Simulation summary

| Formula | Symmetry | Method | Result |
|---|---|---|---|
| Mn$_{3}$Cr$_{2}$Si$_{3}$O$_{12}$ garnet | - | r2SCAN+U | per-axis rms displacement of Mn atoms from equilibrium at 0 K 0.047 Å; per-axis rms displacement of Cr atoms from equilibrium at 0 K 0.035 Å; per-axis rms displacement of Si atoms from equilibrium at 0 K 0.039 Å; per-axis rms displacement of O atoms from equilibrium at 0 K 0.053 Å |
| Cs$_{2}$RbAs$_{2}$Cl$_{9}$ | P$\bar{3}$m1 | r2SCAN+rVV10 | per-axis rms displacement of Cs atoms from equilibrium at 0 K 0.050 Å; per-axis rms displacement of Rb atoms from equilibrium at 0 K 0.067 Å; per-axis rms displacement of As atoms from equilibrium at 0 K 0.047 Å; per-axis rms displacement of Cl atoms from equilibrium at 0 K 0.068 Å |
| defect stannite zinc gallium selenide | - | DFT-r2SCAN | per-axis rms displacement of Zn atoms from equilibrium at 0 K 0.048 Å; per-axis rms displacement of Ga atoms from equilibrium at 0 K 0.044 Å; per-axis rms displacement of Se atoms from equilibrium at 0 K 0.043 Å |
| Nd2Te3 | Pnma | r2SCAN+rVV10 | per-axis rms displacement of Nd atoms from equilibrium at 0 K 0.037 Å; per-axis rms displacement of Te atoms from equilibrium at 0 K 0.039 Å |
| KNdTe4 | P4/nbm | r2SCAN+rVV10 | per-axis rms displacement of K atoms from equilibrium at 0 K 0.067 Å; per-axis rms displacement of Nd atoms from equilibrium at 0 K 0.038 Å; per-axis rms displacement of Te atoms from equilibrium at 0 K 0.042 Å |
| Ag$_{2}$BeSnSe$_{4}$ | I$\bar{4}$2m | r2SCAN+rVV10 | per-axis rms displacement of Ag atoms from equilibrium at 0 K 0.057 Å; per-axis rms displacement of Be atoms from equilibrium at 0 K 0.073 Å; per-axis rms displacement of Sn atoms from equilibrium at 0 K 0.040 Å; per-axis rms displacement of Se atoms from equilibrium at 0 K 0.046 Å |
| 6H-CaAlSi | P6$_{3}$/mmc | DFT-r2SCAN | per-axis rms displacement of Ca atoms from equilibrium at 0 K 0.054 Å; per-axis rms displacement of Al atoms from equilibrium at 0 K 0.063 Å; per-axis rms displacement of Si atoms from equilibrium at 0 K 0.056 Å |
| sodium disilicate | P2$_{1}$/c | DFT-r2SCAN | per-axis rms displacement of Na atoms from equilibrium at 0 K 0.065 Å; per-axis rms displacement of Si atoms from equilibrium at 0 K 0.043 Å; per-axis rms displacement of O atoms from equilibrium at 0 K 0.059 Å |
| Sc(IO3)3 | R-3 | r2SCAN+rVV10 | per-axis rms displacement of Sc atoms from equilibrium at 0 K 0.044 Å; per-axis rms displacement of I atoms from equilibrium at 0 K 0.037 Å; per-axis rms displacement of O atoms from equilibrium at 0 K 0.064 Å |
| Ca2MnN3 | C2/c | DFT-r2SCAN | per-axis rms displacement of Ca atoms from equilibrium at 0 K 0.049 Å; per-axis rms displacement of Mn atoms from equilibrium at 0 K 0.036 Å; per-axis rms displacement of N atoms from equilibrium at 0 K 0.062 Å |
| Hf$_{2}$ZrC$_{3}$ | P$\bar{3}$m1 | DFT-r2SCAN | per-axis rms displacement of Hf atoms from equilibrium at 0 K 0.026 Å; per-axis rms displacement of Zr atoms from equilibrium at 0 K 0.030 Å; per-axis rms displacement of C atoms from equilibrium at 0 K 0.051 Å |
| SrGeO3 | P212121 | DFT-r2SCAN | per-axis rms displacement of Sr atoms from equilibrium at 0 K 0.043 Å; per-axis rms displacement of Ge atoms from equilibrium at 0 K 0.038 Å; per-axis rms displacement of O atoms from equilibrium at 0 K 0.061 Å |
| LaCu$_{3}$S$_{3}$ | P$\bar{3}$1m | DFT-r2SCAN | per-axis rms displacement of La atoms from equilibrium at 0 K 0.035 Å; per-axis rms displacement of Cu atoms from equilibrium at 0 K 0.054 Å; per-axis rms displacement of S atoms from equilibrium at 0 K 0.050 Å |
| tau7-Fe$_{2}$Al$_{3}$Si$_{3}$ | - | DFT-r2SCAN | per-axis rms displacement of Fe atoms from equilibrium at 0 K 0.036 Å; per-axis rms displacement of Al atoms from equilibrium at 0 K 0.052 Å; per-axis rms displacement of Si atoms from equilibrium at 0 K 0.049 Å |
| Sc$_{4}$TiN$_{4}$ | I4/m | DFT-r2SCAN | per-axis rms displacement of Sc atoms from equilibrium at 0 K 0.038 Å; per-axis rms displacement of Ti atoms from equilibrium at 0 K 0.040 Å; per-axis rms displacement of N atoms from equilibrium at 0 K 0.052 Å |
| CrAsSe3 | Pnma | r2SCAN+rVV10 | per-axis rms displacement of Cr atoms from equilibrium at 0 K 0.043 Å; per-axis rms displacement of As atoms from equilibrium at 0 K 0.048 Å; per-axis rms displacement of Se atoms from equilibrium at 0 K 0.043 Å |
| RbBaPO4 | Pnma | DFT-r2SCAN | per-axis rms displacement of Rb atoms from equilibrium at 0 K 0.047 Å; per-axis rms displacement of Ba atoms from equilibrium at 0 K 0.038 Å; per-axis rms displacement of P atoms from equilibrium at 0 K 0.043 Å; per-axis rms displacement of O atoms from equilibrium at 0 K 0.064 Å |
| Zr$_{3}$O | R32 | DFT-r2SCAN | per-axis rms displacement of Zr atoms from equilibrium at 0 K 0.035 Å; per-axis rms displacement of O atoms from equilibrium at 0 K 0.053 Å |
| CaZnTi$_{2}$O$_{6}$ | C2/c | DFT-r2SCAN | per-axis rms displacement of Ca atoms from equilibrium at 0 K 0.051 Å; per-axis rms displacement of Zn atoms from equilibrium at 0 K 0.044 Å; per-axis rms displacement of Ti atoms from equilibrium at 0 K 0.039 Å; per-axis rms displacement of O atoms from equilibrium at 0 K 0.060 Å |
| ordered WSe$_{1.5}$S$_{0.5}$ | P$\bar{6}$m2 | r2SCAN+rVV10 | per-axis rms displacement of W atoms from equilibrium at 0 K 0.027 Å; per-axis rms displacement of Se atoms from equilibrium at 0 K 0.035 Å; per-axis rms displacement of S atoms from equilibrium at 0 K 0.044 Å |
| W2O3(PO4)2 | Pnma | DFT-r2SCAN | per-axis rms displacement of W atoms from equilibrium at 0 K 0.028 Å; per-axis rms displacement of P atoms from equilibrium at 0 K 0.039 Å; per-axis rms displacement of O atoms from equilibrium at 0 K 0.059 Å |
| BaY$_{6}$Si$_{3}$B$_{6}$O$_{24}$F$_{2}$ | P3m1 | DFT-r2SCAN | per-axis rms displacement of Ba atoms from equilibrium at 0 K 0.037 Å; per-axis rms displacement of Y atoms from equilibrium at 0 K 0.034 Å; per-axis rms displacement of Si atoms from equilibrium at 0 K 0.040 Å; per-axis rms displacement of B atoms from equilibrium at 0 K 0.050 Å; per-axis rms displacement of O atoms from equilibrium at 0 K 0.053 Å; per-axis rms displacement of F atoms from equilibrium at 0 K 0.060 Å |
| vanadium dioxide | Pnma | r2SCAN+U | per-axis rms displacement of V atoms from equilibrium at 0 K 0.038 Å; per-axis rms displacement of O atoms from equilibrium at 0 K 0.061 Å |
| Pd(BF$_{4}$)F | P4/n | DFT-r2SCAN | per-axis rms displacement of Pd atoms from equilibrium at 0 K 0.038 Å; per-axis rms displacement of B atoms from equilibrium at 0 K 0.058 Å; per-axis rms displacement of F atoms from equilibrium at 0 K 0.070 Å |
| 1:2 ordered perovskite barium cobalt niobate | - | r2SCAN+U | per-axis rms displacement of Ba atoms from equilibrium at 0 K 0.036 Å; per-axis rms displacement of Co atoms from equilibrium at 0 K 0.040 Å; per-axis rms displacement of Nb atoms from equilibrium at 0 K 0.031 Å; per-axis rms displacement of O atoms from equilibrium at 0 K 0.059 Å |
| Ba3ZnIrO6 | #15 | DFT-r2SCAN | per-axis rms displacement of Ba atoms from equilibrium at 0 K 0.036 Å; per-axis rms displacement of Zn atoms from equilibrium at 0 K 0.050 Å; per-axis rms displacement of Ir atoms from equilibrium at 0 K 0.027 Å; per-axis rms displacement of O atoms from equilibrium at 0 K 0.060 Å |
| Sr$_{2}$CaS$_{3}$ | P$\bar{3}$m1 | r2SCAN+rVV10 | per-axis rms displacement of Sr atoms from equilibrium at 0 K 0.042 Å; per-axis rms displacement of Ca atoms from equilibrium at 0 K 0.051 Å; per-axis rms displacement of S atoms from equilibrium at 0 K 0.053 Å |
| ZnMnGa$_{4}$S$_{8}$ | P$\bar{4}$ | DFT-r2SCAN | per-axis rms displacement of Zn atoms from equilibrium at 0 K 0.048 Å; per-axis rms displacement of Mn atoms from equilibrium at 0 K 0.050 Å; per-axis rms displacement of Ga atoms from equilibrium at 0 K 0.044 Å; per-axis rms displacement of S atoms from equilibrium at 0 K 0.052 Å |
| lutetium molybdate | C2/c | DFT-r2SCAN | per-axis rms displacement of Lu atoms from equilibrium at 0 K 0.031 Å; per-axis rms displacement of Mo atoms from equilibrium at 0 K 0.035 Å; per-axis rms displacement of O atoms from equilibrium at 0 K 0.059 Å |
| GaAl3N4 | Pmn21 | DFT-r2SCAN | per-axis rms displacement of Ga atoms from equilibrium at 0 K 0.035 Å; per-axis rms displacement of Al atoms from equilibrium at 0 K 0.042 Å; per-axis rms displacement of N atoms from equilibrium at 0 K 0.048 Å |
| Ba$_{3}$Lu$_{4}$O$_{9}$ | R32 | DFT-r2SCAN | per-axis rms displacement of Ba atoms from equilibrium at 0 K 0.043 Å; per-axis rms displacement of Lu atoms from equilibrium at 0 K 0.029 Å; per-axis rms displacement of O atoms from equilibrium at 0 K 0.064 Å |
| Zr3GaO | Cmcm | DFT-r2SCAN | per-axis rms displacement of Zr atoms from equilibrium at 0 K 0.035 Å; per-axis rms displacement of Ga atoms from equilibrium at 0 K 0.039 Å; per-axis rms displacement of O atoms from equilibrium at 0 K 0.054 Å |